DFT results

According to DFT (PBEsol), TiCu₂Ag₂Al (Amm2, no. 38) has a density of states within about 0.4 eV of the Fermi level of 0.379 states/eV per atom and an energy of mixing from TiCu4Al and TiAg4Al in the Cmmm structure of 31.15 meV/atom. According to BLYP, Au₅Ag₂ (C2/c, no. 15) has a density of states within about 0.4 eV of the Fermi level of 0.259 states/eV per atom. At the DFT (PBEsol) level, a Lu substitutional on Nb in Nb₄O₅ (P4₂/nmc, no. 137) (1 in 16) shows a density of states within about 0.4 eV of the Fermi level of 0.326 states/eV per atom. According to DFT (r2SCAN), a neutral missing Ag atom in Rh₂AgZn₃ (Cmmm, no. 65) (24-atom cell) has a density of states within about 0.4 eV of the Fermi level of 0.255 states/eV per atom.